Calculated properties

[r2SCAN] Tl2SrBaI6 [R3], +4.5% uniaxial strain along [0001], other dimensions held: average distance from each atom to its closest neighbor = 3.395 Å, shortest Tl–neighbor distance in the first coordination shell = 3.567 Å, maximum distance from Tl to its first-shell neighbors = 3.623 Å
[HSE06] In2Ag2Au [I4mm]: mean atomic volume = 20.2 Å³ per atom
[HSEsol] AlIrZrSr [F-43m]: mean atomic volume = 18.8 Å³ per atom
[PBEsol] AuGa3O6 [P-1], on the lattice of Sc3AuO6: electron effective mass m* = 0.20 m_e
[M06-SX] AlGa2N2P [P3m1], at 10 GPa: average DOS within approximately ±0.2 eV of the Fermi level = 0.041 states/eV per atom
[HSE06] AlWSe4 [Cmmm]: average DOS within approximately ±0.2 eV of the Fermi level = 0.346 states/eV per atom
[AM05] BiFePb2O6 [Fm-3m] (remark: doubtful): mean atomic volume = 13.5 Å³ per atom
[LDA] Ge2Zn2STe3 [P4/mmm] (remark: doubtful: it includes the strain energy of another functional's geometry): enthalpy of formation = -0.15 eV per atom